Calculated properties

Compound & Space group & Functional & n & Refractive index anisotropy (Δn) \\
\hline
tetragonal strontium stannate & No. 140 & r2SCAN, of the electrons alone, at long wavelengths & 1.989 & 0.017 \\
sodium tetratitanate & No. 12 & r2SCAN, of the electrons alone, at long wavelengths & 2.230 & 0.192 \\
TlNaSe & No. 216 & r2SCAN, of the electrons alone, at long wavelengths & 3.046 & 0.000 \\
germanium diarsenide & No. 62 & r2SCAN, of the electrons alone, at long wavelengths & 3.950 & 0.568 \\
sodium tetrafluoroberyllate & No. 14 & r2SCAN, of the electrons alone, at long wavelengths & 1.324 & 0.003 \\
RbLuZnF6 & F-43m & r2SCAN, of the electrons alone, at long wavelengths & 1.468 & 0.000 \\
sodium tricyanomethanide & No. 182 & r2SCAN, of the electrons alone, at long wavelengths & 1.588 & 0.280 \\
LiSbTe2 & No. 227 & r2SCAN, of the electrons alone, at long wavelengths & 4.085 & 0.000 \\